We ran r2SCAN+rVV10 with HSE06 band edges on C2/c Ta2O5(100) contacted by I4/mmm TiAl3(112) (remark: this method failed a lab check: a barrier's change between two metals on one substrate) and found that its electron barrier is 0.34 eV and its hole barrier is 4.34 eV. We ran r2SCAN with HSE06 band edges on Ni3Si on ZnO(0001) (remark: this method failed its lab check) and found that its electron barrier is 0.18 eV and its hole barrier is 2.32 eV. When a TiAl contact to O-terminated diamond(110) is calculated with r2SCAN, the interface energy is -4.57 J/m². When MoSeTe on WS2 is calculated with HSE06 with r2SCAN's spin-orbit shift, the calculated lower sheet's gap is 2.044 eV and the calculated upper sheet's gap is 1.592 eV. When MgAg on F-terminated diamond(001) is calculated with r2SCAN, the interface energy is -3.30 J/m². We ran HSE06+SOC on the In0.625Ga0.375As0.9375P0.0625/InGaAs (37.5% In) heterojunction on a (001) InP substrate and found that its electron barrier from the first layer into the second is 0.053 eV, its hole barrier from the first layer into the second is -0.046 eV, its calculated first layer's gap is 0.595 eV and its calculated second layer's gap is 0.602 eV. We ran r2SCAN+rVV10 on R-3c Ga2O3(01-12) on top of P2_1/c La2SiO5(100) and found that its work of separation is 1.57 J/m², its shortest distance across is 1.91 Å and its interface dipole is 2.40 eV. We ran r2SCAN+rVV10 with HSE06 band edges on P4_2/mbc PdSe(100) contacted by P2_1/m TaSe3(10-1) (remark: this method failed a lab check: a barrier's change between two metals on one substrate) and found that its electron barrier is 0.37 eV and its hole barrier is 0.54 eV. We ran r2SCAN on SiGe3 with a Ga0.8Ti0.2O1.16N0.29 overlayer (remark: a learned potential made the glass; this method failed its lab check) and found that its insulator density is 4.739 g/cm³ and its insulator's optical permittivity is 4.139. We ran r2SCAN+rVV10 on Pt3Sn(111) deposited on wolframite-type InTaO4(010) (remark: this method failed a lab check: a work of adhesion's change between two substrates) and found that its work of separation is 1.38 J/m², its work of adhesion (at most twice the metal's surface energy) is 1.38 J/m² and its contact angle is 101 degrees. We ran r2SCAN+rVV10 with HSE06 band edges on a bilayer with HfSSe on top of Mo0.75W0.25Se2 and found that its electron barrier from the lower sheet into the upper is -1.002 eV. When Fm-3m SrF2(111) on Fddd RuGa2(001) is calculated with r2SCAN+rVV10, the work of separation is 0.44 J/m², the shortest distance across is 2.54 Å and the interface dipole is -0.90 eV.